Computed values

[DD-r2SCAN] 4H-SiC (P6₃mc, #186), pair made of a phosphorus-for-silicon substitution and an interstitial hydrogen atom (P_Si–Hᵢ), h configuration on the Si sublattice, M(q = +2) = 0 μ_B, M(q = +1) = 1 μ_B, with the q = +2 state metastable (remark: one charge is never the lowest (negative U); the pair isn't bound at some charges; such values missed their lab check): Franck–Condon relaxation energy in charge state +2 after a vertical transition from charge state +1 = 1.37 eV
[HISS] monoclinic ZrO₂ (P2₁/c, #14), chromium-for-zirconium substitution (Cr_Zr), M_tot = 3 μ_B at q = -1, M_tot = 4 μ_B at q = -2 (remark: such values missed their lab check): Franck–Condon relaxation energy in charge state -1 after a vertical transition from charge state -2 = 2.18 eV, Franck–Condon relaxation energy in charge state -2 after a vertical transition from charge state -1 = 1.49 eV
[HISS] monoclinic HfO₂ (P2₁/c, #14), rhenium-for-hafnium substitution (Re_Hf), M_tot = 1 μ_B at q = -4, M_tot = 0 μ_B at q = -5 (remark: an unsure charge correction; such values missed their lab check): Franck–Condon relaxation energy in charge state -4 after a vertical transition from charge state -5 = 0.88 eV, Huang–Rhys factor in charge state -4, starting from the geometry of charge state -5 = 24, effective phonon energy at charge -4, -4/-5 configuration coordinate = 30 meV, Franck–Condon relaxation energy in charge state -5 after a vertical transition from charge state -4 = 0.84 eV, Huang–Rhys factor in charge state -5, starting from the geometry of charge state -4 = 22, effective phonon energy at charge -5, -4/-5 configuration coordinate = 29 meV
[r2SCAN] monoclinic ZnGaInO₄ (P2/m, #10), gallium vacancy (V_Ga), cation-ordered structure, total magnetic moment 0 μB for q = -1 and 1 μB for q = -2, metastable configuration at q = -1 (remark: one charge is never the lowest (negative U); the same atoms are lower as another defect; a lower electronic state was found; less sure for a partly filled level; such values missed their lab check): Franck–Condon relaxation energy in charge state -1 after a vertical transition from charge state -2 = 0.31 eV, Huang–Rhys factor in charge state -1, starting from the geometry of charge state -2 = 5.6, effective phonon energy at charge -1, -1/-2 configuration coordinate = 25 meV, Franck–Condon relaxation energy in charge state -2 after a vertical transition from charge state -1 = 0.32 eV, Huang–Rhys factor in charge state -2, starting from the geometry of charge state -1 = 5.9, effective phonon energy at charge -2, -1/-2 configuration coordinate = 28 meV
[HISS] Si-I, pair made of substitutional antimony and an interstitial nitrogen atom (Sb_Si–Nᵢ), M_tot = 0 μ_B at q = +2, M_tot = 1 μ_B at q = +1 (remark: such values missed their lab check): Franck–Condon relaxation energy in charge state +2 after a vertical transition from charge state +1 = 0.19 eV, Huang–Rhys factor in charge state +2, starting from the geometry of charge state +1 = 8.1, effective phonon energy at charge +2, +2/+1 configuration coordinate = 23 meV, Franck–Condon relaxation energy in charge state +1 after a vertical transition from charge state +2 = 0.12 eV, Huang–Rhys factor in charge state +1, starting from the geometry of charge state +2 = 4.9, effective phonon energy at charge +1, +2/+1 configuration coordinate = 25 meV
[HISS] alpha-Al₂O₃ (R-3c, #167), interstitial cobalt atom (Coᵢ), M_tot = 0 μ_B at q = -1, M_tot = 1 μ_B at q = -2 (remark: a lower electronic state was found; such values missed their lab check): Franck–Condon relaxation energy in charge state -1 after a vertical transition from charge state -2 = 3.22 eV
[r2SCAN] zinc-blende SiGe (F-43m), interstitial Si, an ordered alloy, net spin 0 μB at charge +2 and 1 μB at charge +1 (remark: it has rearranged away from the named sites; one charge is never the lowest (negative U); such values missed their lab check): Franck–Condon relaxation energy in charge state +2 after a vertical transition from charge state +1 = 0.86 eV
[HSE06] α-quartz SiO2 (P3221), Ga on Si's site, net spin 2 μB at charge +1 and 1 μB at charge 0, in a metastable form at charge 0 (remark: from an extrapolated curve; such values missed their lab check): Franck–Condon relaxation energy in charge state +1 after a vertical transition from charge state 0 = 0.94 eV, Huang–Rhys factor in charge state +1, starting from the geometry of charge state 0 = 22
[HSE06] hexagonal La2O3 (P-3m1), interstitial H, net spin 1 μB at charge 0 and 0 μB at charge -1, in a metastable form at charge 0 (remark: one charge is never the lowest (negative U); such values missed their lab check): Franck–Condon relaxation energy in charge state 0 after a vertical transition from charge state -1 = 1.15 eV, Huang–Rhys factor in charge state 0, starting from the geometry of charge state -1 = 38, effective phonon energy at charge 0, 0/-1 configuration coordinate = 25 meV, Franck–Condon relaxation energy in charge state -1 after a vertical transition from charge state 0 = 1.28 eV, Huang–Rhys factor in charge state -1, starting from the geometry of charge state 0 = 41, effective phonon energy at charge -1, 0/-1 configuration coordinate = 27 meV
[HSE06] beta-Si₃N₄, nitrogen vacancy (V_N), 3-coordinate N site, mean N–Si bond length 1.74 Å, spin-only moments 1 μB (charge 0) and 0 μB (charge -1), charge 0 in a higher-lying local minimum (remark: such values missed their lab check): Franck–Condon relaxation energy in charge state 0 after a vertical transition from charge state -1 = 0.99 eV, Huang–Rhys factor in charge state 0, starting from the geometry of charge state -1 = 18, effective phonon energy at charge 0, 0/-1 configuration coordinate = 48 meV, Franck–Condon relaxation energy in charge state -1 after a vertical transition from charge state 0 = 1.01 eV, Huang–Rhys factor in charge state -1, starting from the geometry of charge state 0 = 17, effective phonon energy at charge -1, 0/-1 configuration coordinate = 54 meV
[HISS] bixbyite Y₂O₃, oxygen vacancy (V_O), M_tot = 0 μ_B at q = +2, M_tot = 1 μ_B at q = +1 (remark: such values missed their lab check): Franck–Condon relaxation energy in charge state +2 after a vertical transition from charge state +1 = 1.08 eV, Huang–Rhys factor in charge state +2, starting from the geometry of charge state +1 = 29, effective phonon energy at charge +2, +2/+1 configuration coordinate = 31 meV, Franck–Condon relaxation energy in charge state +1 after a vertical transition from charge state +2 = 1.11 eV, Huang–Rhys factor in charge state +1, starting from the geometry of charge state +2 = 29, effective phonon energy at charge +1, +2/+1 configuration coordinate = 33 meV
[HSE06] wurtzite ZnO (P63mc), N on O's site, net spin 2 μB at charge +3 and 1 μB at charge +2 (remark: one charge is never the lowest (negative U); such values missed their lab check): Franck–Condon relaxation energy in charge state +3 after a vertical transition from charge state +2 = 1.18 eV, Huang–Rhys factor in charge state +3, starting from the geometry of charge state +2 = 40, effective phonon energy at charge +3, +3/+2 configuration coordinate = 26 meV, Franck–Condon relaxation energy in charge state +2 after a vertical transition from charge state +3 = 1.36 eV, Huang–Rhys factor in charge state +2, starting from the geometry of charge state +3 = 43, effective phonon energy at charge +2, +3/+2 configuration coordinate = 29 meV